* 3C-silicon carbide, W-on-Si substitution, charge state 0, 2 unpaired spins: r2SCAN meta-GGA W–C interatomic distance (4 closest C neighbours) 2.03 Å, stretching force constant between tungsten and each of its 4 nearest carbon atoms 13.2 eV/Å²